Simulation summary

| Crystal | Symmetry | Case | Theory | Remark | Result |
|---|---|---|---|---|---|
| c-diindium trioxide | - | ($\mathrm{N_{O}}$ + $\mathrm{N_{O}}$) complex, charge +1, spin 1/2, about C2 symmetry, nucleus: In with 5 O at 2.11 to 2.24 Å and 1 N at 2.30 Å, 2.3 Å from the atom with the most spin, mean of 2 alike | DD-PBE0 on HSE06 geometries | - | NQCC of ¹¹⁵In -114 MHz; atomic spin population (Voronoi partitioning) 0.002 electrons |
| monoclinic GaInO$_4$Zn | No. 10 | Tc atom occupying a Ga lattice site, Ga and Zn ordered in rows, charge +2, spin 1, about Cs symmetry, nucleus: In with 6 O at 2.13 to 2.26 Å, 3.67 Å from the atom with the most spin, mean of 2 alike | r2SCAN on HSE06 geometries | the sign means little, as η is near 1 | NQCC of ¹¹⁵In 149 MHz |